r2SCAN meta-GGA predicts that an O atom (bonded to 1 In, 1 Ga and 1 Zn; 2.97 Å from the defect) at an O vacancy holding one H (charge +1; as H on metal; the missing O was bonded to 2 In and 2 Zn; nearest metals Zn at 1.9 Å, In at 2.0 Å, Zn at 2.3 Å, In at 2.4 Å and Ga at 3.4 Å) in amorphous InGaZnO4 cooled from the melt at 3 K/ps (remark: such values missed their lab check; a learned potential made the glass) has a NQCC C_Q for ¹⁷O of 4.33 MHz and an electric field gradient asymmetry parameter of 0.19.